## a 5-atom Mn cluster on bare TiN(100), lowest form found, unreacted with the surface
PBEsol results
remark: the same calculation in r2SCAN+rVV10 missed its lab check
binding energy per atom against isolated adatoms (positive if bound): 1.27 eV
energy to detach one atom as an isolated adatom: 1.65 eV
binding energy per atom against free atoms (positive if bound): 3.13 eV
energy to split into adsorbed clusters of 3 and 2 atoms: 2.80 eV

## W5 cluster adsorbed on the bare theta-TaN(0001) surface with Ta termination, lowest form found, unreacted with the surface
PBEsol results
remark: the same calculation in r2SCAN+rVV10 missed its lab check; a larger cell may hold a lower, longer shape
binding energy per atom against isolated adatoms (positive if bound): 0.78 eV
energy to detach one atom as an isolated adatom: 0.65 eV
energy per atom relative to the bulk metal: 1.20 eV
binding energy per atom against free atoms (positive if bound): 7.95 eV
energy to split into adsorbed clusters of 3 and 2 atoms: 1.12 eV

## Al_3 adsorbed on F-covered α-cristobalite SiO2(101) (4.9 F/nm²), lowest form found, unreacted with the surface
r2SCAN+rVV10 results
remark: this method missed its lab check; rests on an intact structure that is metastable against reacting with the surface
binding energy per atom against isolated adatoms (positive if bound): 1.27 eV
energy to detach one atom as an isolated adatom: 2.36 eV
energy per atom relative to the bulk metal: 2.23 eV
binding energy per atom against free atoms (positive if bound): 1.51 eV

## Mg_3 cluster supported on a WSe2 monolayer, lowest form found, unreacted with the surface
r2SCAN+rVV10 results
remark: this method missed its lab check
binding energy per atom against isolated adatoms (positive if bound): 0.36 eV
energy to detach one atom as an isolated adatom: 0.71 eV
energy per atom relative to the bulk metal: 1.19 eV
binding energy per atom against free atoms (positive if bound): 0.62 eV

## 2-atom silver cluster on the (0001) surface of titanium, lowest form found, unreacted with the surface
r2SCAN+rVV10 results
remark: this method missed its lab check; the slab's magnetism may be an artefact
binding energy per atom against isolated adatoms (positive if bound): 0.13 eV
energy to detach one atom as an isolated adatom: 0.26 eV
energy per atom relative to the bulk metal: 0.02 eV
binding energy per atom against free atoms (positive if bound): 3.15 eV

## a 6-atom In cluster on Si(100)-(2×1), with one H on each dimer atom, lowest form found, unreacted with the surface
r2SCAN+rVV10 results
remark: this method missed its lab check; a larger cell may hold a lower, longer shape; rests on an intact structure that is metastable against reacting with the surface
binding energy per atom against isolated adatoms (positive if bound): 0.70 eV
energy to detach one atom as an isolated adatom: 1.51 eV
binding energy per atom against free atoms (positive if bound): 1.80 eV
energy to split into adsorbed clusters of 4 and 2 atoms: 1.66 eV
energy to split into adsorbed clusters of 3 and 3 atoms: 1.70 eV

## a 2-atom Ta cluster on bare GaN(10-10), lowest form found, unreacted with the surface
r2SCAN+rVV10 results
remark: this method missed its lab check; rests on an intact structure that is metastable against reacting with the surface
binding energy per atom against isolated adatoms (positive if bound): -0.27 eV
energy to detach one atom as an isolated adatom: -0.54 eV
energy per atom relative to the bulk metal: 2.46 eV
binding energy per atom against free atoms (positive if bound): 5.85 eV

## 5-atom ruthenium cluster on the (110) surface of tungsten, lowest form found, unreacted with the surface
RPBE results
remark: the same calculation in r2SCAN+rVV10 missed its lab check
binding energy per atom against isolated adatoms (positive if bound): 0.01 eV
energy to detach one atom as an isolated adatom: 0.00 eV
energy per atom relative to the bulk metal: -0.16 eV
binding energy per atom against free atoms (positive if bound): 6.14 eV
energy to split into adsorbed clusters of 3 and 2 atoms: 0.24 eV

## Pd_3 on β-Mo2N-structured tetragonal W2N(001), bare surface, lowest form found, unreacted with the surface
RPBE results
remark: the same calculation in r2SCAN+rVV10 missed its lab check; rests on an intact structure that is metastable against reacting with the surface; the surface is metastable, as it has a lower form
binding energy per atom against isolated adatoms (positive if bound): -0.32 eV
energy to detach one atom as an isolated adatom: 0.30 eV
binding energy per atom against free atoms (positive if bound): 3.38 eV

## supported Cu_3 cluster on Ru(0001) with a quarter-monolayer (2×2) adlayer of hcp-site O, lowest form found, unreacted with the surface
PBEsol results
remark: the same calculation in r2SCAN+rVV10 missed its lab check
binding energy per atom against isolated adatoms (positive if bound): 0.29 eV
energy to detach one atom as an isolated adatom: 0.60 eV
energy per atom relative to the bulk metal: 0.63 eV
binding energy per atom against free atoms (positive if bound): 3.45 eV

## Ir_2 cluster on a 1T-SnS2 monolayer, lowest form found, including any reaction with the surface
rev-vdW-DF2 results
remark: the same calculation in r2SCAN+rVV10 missed its lab check; it reacts with the surface, and a lower structure may well be missing
binding energy per atom against isolated adatoms (positive if bound): 0.73 eV
energy per atom relative to the bulk metal: 0.80 eV
binding energy per atom against free atoms (positive if bound): 6.91 eV

## m-HfO2(-111)-supported In_5 cluster (bare support), lowest form found, unreacted with the surface
PBEsol results
remark: the same calculation in r2SCAN+rVV10 missed its lab check; a larger cell may hold a lower, longer shape; the flat form isn't level
binding energy per atom against isolated adatoms (positive if bound): 0.62 eV
energy to detach one atom as an isolated adatom: 1.00 eV
binding energy per atom against free atoms (positive if bound): 2.04 eV
energy to split into adsorbed clusters of 3 and 2 atoms: 1.10 eV